Simulation summary

Compound  Symmetry  Method  Density ρ [g/cm3]  Signed distance to the hull of all other phases (positive above) [meV/atom]  E_coh [eV atom⁻¹]
triclinic SrSbF7  P-1, No. 2  r2SCAN  4.24  -24  4.29
monoclinic Cs2MgS3  P2_1/c, No. 14  r2SCAN+rVV10  3.30  55  3.40